Task: estimate the DFT-PBEsol result for tetragonal Co$_{2}$Pd$_{2}$Fe (I4mm, no. 107).
Answer: lowest optical phonon frequency at Γ (imaginary shown as negative) 98.42 1/cm

Task: estimate the SevenNet-0 (machine-learned potential) result for tetragonal Ce$_{2}$Ir$_{3}$PdSi$_{4}$ (P$\bar{4}$m2, no. 115).
Answer: lowest optical phonon frequency at Γ (imaginary shown as negative) 49.41 1/cm